[LAK on r2SCAN geometries] low-density a-InGaZnO4 (ρ = 5.24 g/cm³), In atom (with a share of the trapped electrons; neighbours O at 2.11, 2.12 and 2.18 Å; nearest metal In at 2.67 Å; 2.66 Å from the defect) at interstitial H (charge -1; as a hydroxyl; nearest metals Ga at 2.6 Å, In at 2.7 Å, In at 2.7 Å, In at 2.9 Å and Zn at 3.0 Å) (remark: such values missed their lab check, which had only other elements; a learned potential made the glass; metals trap two of the electrons, and in HSE06 such forms are almost never as stable as charge +1; includes a lasting rearrangement of the glass): nuclear quadrupole interaction constant C_Q(¹¹⁵In) = -384 MHz, quadrupolar asymmetry parameter ηQ = 0.60
[PBE0-D3(BJ)//ωB97X-D3(BJ)] gas-phase reaction e + WSCl3 → WCl3 + S⁺ + 2e (remark: not checked against measurements): reaction threshold energy from thermochemistry at 0 K = 15.30 eV
[DD-r2SCAN] wurtzite AlN (P63mc), C on N's site, net spin 1 μB at charge 0 and 0 μB at charge -1 (remark: this level is far from its measurements; such values missed their lab check): emission FWHM at 0 K for electron capture in charge state 0 = 0.61 eV, emission linewidth at 0 K for hole capture by the -1 charge state = 0.56 eV
[rev-vdW-DF2//r2SCAN+rVV10] bare Mo(110), reaction [C6H5N]H* + InMe3 → [C6H5N]InMe2* + CH4 (InMe3 = trimethylindium) at a full inhibitor layer of aniline (bound by aniline → C6H6N* + ½ H2; 2.6 per nm²), 1.54 nm² cell (remark: not checked against measurements): transition-state level, with the zero of energy at the separated reactants = 0.79 eV, reaction energy before product desorption, relative to the separated reactants = -0.84 eV, reaction energy to the fully separated products, referenced to the separated reactants = -0.68 eV
[scalar-relativistic r2SCAN] an isolated pair of neutral Ar and Tc atoms, lowest electronic state found, positive if the Tc end is positive: μ(R = 0.6 Å) = 1.35 D, μ(R = 0.7 Å) = 2.16 D, μ(R = 0.8 Å) = 2.89 D, μ(R = 0.9 Å) = 2.65 D, μ(R = 1 Å) = -0.18 D, μ(R = 1.1 Å) = 0.67 D
[transition-state theory on r2SCAN+rVV10] amorphous SiCN:H dielectric whose H atomic fraction is 21% (represented by Si46N32C26H28), reaction Si-N + HF → Si-F + H-N of one molecule with one Si-N bond, one bond picked for low TS energy, r = 1.81 Å, attacked Si coordination: 2 N + 2 C, leaving N coordination: 3 Si (95°, 130° to the bond) (remark: not checked against measurements; the glass is a bond-switching model; the highest of 2 saddles; no tunnelling or back reaction): log10 of the pre-exponential factor in s⁻¹ at 25 °C, including the zero-point contribution = 11.5, log10 of the pre-exponential factor in s⁻¹ at 400 °C, including the zero-point contribution = 12.1, log10 of the pre-exponential factor in s⁻¹ at 900 °C, including the zero-point contribution = 12.3
[r2SCAN+rVV10] mono-Cl-terminated Si(100)-(2×1) (one Cl bonded to each dimer atom), etch step (*Si)2(*SiCl)GeCl → the surface without it + GeCl2(g) (GeCl2 leaving, with its neighbour's Cl; Ge in place of the reacting Si atom), A = 1.18 nm² per surface cell (remark: this method missed its lab check on desorption; for the first to leave a perfect terrace; other bonds change too): reaction energy with the separated products as the final state = 5.09 eV
[r2SCAN] a-In-Zn-O (cation ratio In:Zn = 1:1), Zn atom (bonded to 5 O; to 4 O without the defect; 3.12 Å from the defect) at an O vacancy holding one H (charge -1; as H on metal; the missing O was bonded to 3 In and 1 Zn; nearest metals In at 1.7 Å, In at 2.3 Å, In at 2.5 Å, In at 2.5 Å and Zn at 3.5 Å) (remark: not checked against measurements; a learned potential made the glass; it may ionize in a larger cell; metals trap two of the electrons, and in HSE06 such forms are almost never as stable as charge +1; without the cell's charged background, about 0.2 eV higher per unit of positive charge; with the core hole its sign may differ): Zn 1s XPS binding energy shift (initial-state approximation) referenced to the mean of all Zn sites in the defect-free film = -0.46 eV, defect-induced initial-state shift in the Zn 1s binding energy of the same atom = -0.32 eV
[rev-vdW-DF2] solid Ca(C9H10BN6)2 (C9H10BN6 has SMILES c1cnn([BH-](n2cccn2)n2cccn2)c1), hypothetical molecular crystal built by substitution into the Sr analogue's structure, P21/c, 4 f.u. per primitive cell (remark: this method missed its lab check on differences between like compounds; this functional's sublimation energies depend on the pseudopotentials): electronic sublimation energy (no vibrational corrections) = 156.3 kJ/mol, molar enthalpy of sublimation at T = 298 K, taken as the electronic sublimation energy minus 2RT = 151.4 kJ/mol, E_coh (relative to isolated molecules at the in-crystal geometry) = 166.7 kJ/mol, ΔE_relax (isolated molecule, crystal geometry → optimized geometry) = -10.4 kJ/mol
[transition-state theory on optB88-vdW//r2SCAN+rVV10] methylated a-SiO2 representing SiOCH, with surface densities of 2.8 nm⁻² for Si-CH3 and 1.4 nm⁻² for OH, reaction O-H* + Hf(NMe2)4 → O-Hf(NMe2)3* + HNMe2 (Hf(NMe2)4 = tetrakis(dimethylamido)hafnium) at a full inhibitor layer of butylphosphonic acid (bound by BuPO3H2 + OH* → PC4H10O3* + H2O; 0.7 per nm²), 1.45 nm² periodic slab, gas held at 10 Pa (remark: not checked against measurements; from a constrained structure, not a true saddle; one patch of a glass that a learned potential made; the slab may have a lower form; the top may be a constrained point on the way into the layer; with estimated vibrations): base-10 logarithm of the per-site net rate in s⁻¹ at 150 °C, assuming no competing reactions = 0.6, base-10 logarithm of the per-site net rate in s⁻¹ at 250 °C, assuming no competing reactions = -0.6, base-10 logarithm of the per-site net rate in s⁻¹ at 350 °C, assuming no competing reactions = -1.3
[B2GP-PLYP-D3(BJ)//ωB97X-D3(BJ)] gas-phase dissociative ionization e⁻ + Zn(Me-amd) → Zn + Me-amd⁺ (rearranged) + 2 e⁻, Me-amd: N,N'-dimethylacetamidinato (remark: not checked against measurements): reaction threshold energy from thermochemistry at 0 K = 9.40 eV
[HSE06] O vacancy with added N near the amorphous Al2O3/amorphous InGaZnO4 interface, depth in a-Al2O3 = 5.1 Å, relative to interface 2 (remark: one site in one model; a metastable level; includes a wider rearrangement of the stack; an unsure charge correction; this method missed its lab check): trap energy ET − EV for the +4/+3 transition, with respect to the a-InGaZnO4 valence band = 1.80 eV
[r2SCAN+rVV10] isolated Sn atom on a suspended pristine 1T-ZrS2 monolayer, at the highest point of the minimum-energy path through the sheet: vertical distance from the sheet midplane = 0.84 Å, Bader charge of Sn = 0.35 e, Hirshfeld moment on Sn = 0.00 μ_B, M_tot = 0 μ_B, minimum Sn–S distance = 2.50 Å, minimum Sn–Zr distance = 2.75 Å
[BEEF-vdW on rev-vdW-DF2 geometries] pristine (100) facet of Cu, ordered monolayer of the amine C18H39N (R-NH2 → RNH2*, R = octadecyl), Γ = 3.94 molecules nm⁻², 1/cell (remark: this kind of calculation missed its lab check; such changes were mostly too negative): ΔWF upon coating = -2.36 eV
[PBEsol ΔSCF on r2SCAN+rVV10 geometries] Ir(111), with a quarter layer of O in fcc hollows (2×2), O atom (bonded to C and Si, and to Ir of the surface) of intact adsorbed SiMe3(OMe), coverage 0.98 per nm² (remark: its lab check passed, but had no case like this; a bond of the surface opens): BE(O 1s) relative to the Fermi edge with single-line experimental calibration = 531.78 eV
[rev-vdW-DF2] outward migration of hydrogen at the Al/Rh-terminated (110) surface of RhAl, 1.3 H atoms/nm², from the lowest-energy site at a depth of 2.15–4.3 Å to the lowest-energy site within 2.15 Å below the surface (remark: not checked against measurements): energy barrier for the entire pathway, neglecting zero-point vibrational energy = 0.22 eV, zero-point energy correction to the barrier = -0.03 eV, rate prefactor ν at 300 °C = 8.5e+12 s⁻¹
[r2SCAN-D4//ωB97X-D3(BJ)] gaseous WOBr, name: bromooxotungsten (remark: the doublet is spin-contaminated, so the true gap may differ much): relative electronic energy of the doublet state (quartet = 0) = 0.38 eV
[r2SCAN+rVV10] wurtzite AlN with 50% Y on the cation sublattice, zero stress, one Al24Y24N48 special quasirandom structure (SQS): calculated density = 4.351 g/cm³, effective polar phonon frequency normal to the c axis = 485 cm⁻¹, effective IR-active phonon frequency for E ∥ c = 382 cm⁻¹
[DD-r2SCAN] hexagonal lanthanum oxide, O vacancy, on O bonded to 6 La at 2.73 Å on average, magnetization 0 μB per cell at charge 0 and 1 μB per cell at charge -1 (remark: one charge is never the lowest (negative U); such values missed their lab check): reorganization energy in charge state 0, from the optimized geometry of charge state -1 = 1.03 eV, Huang–Rhys factor in charge state 0, starting from the geometry of charge state -1 = 30, accepting-mode phonon energy ħΩ for charge state 0, along the 0/-1 configuration coordinate = 29 meV, accepting-mode phonon energy ħΩ for charge state -1, along the 0/-1 configuration coordinate = 28 meV
[RPBE] a 3-atom Pd cluster on Ru(0001), lowest form found, unreacted with the surface (remark: the same calculation in r2SCAN+rVV10 missed its lab check; this method wrongly makes the bulk metal magnetic): formation energy per atom with respect to bulk metal = -0.11 eV
[ωB97M-V//ωB97X-D3(BJ)] gas-phase process CF3SO3H⁻ → CF3SO2⁻ + OH (parent anion made up of loosely bound fragments), parent molecule: trifluoromethanesulfonic acid (remark: not checked against measurements): energy of dissociation at 0 K = 1.93 eV
[r2SCAN + SOC] SrNi2Sb2 (I4/mmm), r2SCAN structure: (ρ₀λ)_a, constant mean free path = 15.6 ×10⁻¹⁶ Ω m², ρλ along the c axis at constant λ = 12.9 ×10⁻¹⁶ Ω m², ρλ product (constant mean free path, from the direction-averaged conductivity) = 14.6 ×10⁻¹⁶ Ω m²
[ωB97M-V//ωB97X-D3(BJ)] gaseous InMe(CH2tBu), name: methyl(neopentyl)indium (remark: not checked against measurements): electron affinity (adiabatic) = 1.33 eV
[r2SCAN+rVV10] pyrrole adsorbed on bare cubic TaN(100), distorted, associative (non-dissociative) adsorption at 0.65 nm⁻² (remark: the thin slab distorts; the surface is metastable, as it has a lower form): adsorbate net charge from Bader analysis = -0.94 e, change in work function on adsorption (ΔΦ) = -0.26 eV